Task: estimate the DFT-r2SCAN result for orthorhombic ScHf₂Pd₄Ge₄ in Immm, No. 71.
Answer: resistivity times mean free path along worst axis 37.7 ×10⁻¹⁶ Ω m²

Q: What does DFT-r2SCAN give for cubic CaLaMgZn in F4̄3m, No. 216?
A: The electrons per atom (filled shells, La 5d) is 3.2, the band centre from the Fermi level (filled shells, La 5d) is -1.28 eV, the electrons per atom (filled shells, La 4f) is 0.1, the band centre from the Fermi level (filled shells, La 4f) is -0.56 eV, the electrons per atom (filled shells, Zn 3d) is 10 and the band centre from the Fermi level (filled shells, Zn 3d) is -6.95 eV.

Q: What does r2SCAN+rVV10 give for hexagonal Ba₃Sr₂Bi₃ in P6₃/mcm, No. 193?
A: The electrons outside the atoms per formula unit is 0.29.

Task: estimate the r2SCAN+rVV10 result for monoclinic KFeSe₂ in C2/c, No. 15.
Answer: elastic constant (C11) 31.9 GPa, elastic constant (C12) 14.8 GPa, elastic constant (C13) 14.6 GPa, elastic constant (C22) 34.9 GPa, elastic constant (C23) 8.3 GPa and elastic constant (C33) 62.6 GPa